| Crystal | System | Method | Remark | Bader effective charge of aluminum in the ground state [e] | net Bader charge of the core-ionized aluminum atom, core-hole charge included [e] |
|---|---|---|---|---|---|
| F/a-Al2O3 at 7.2 F atoms nm⁻² | surface Al atom (bonded to F and 4 O, and to Cl of the adsorbate; 1.7 Å below the adsorbate-free surface's top heavy atom) beside intact adsorbed AlCl3, surface coverage 0.90 nm⁻² | r2SCAN on r2SCAN+rVV10 geometries | one small patch, and a learned potential made the glass; the surface is metastable, as it has a lower form; a bond of the surface opens | 2.52 | 2.91 |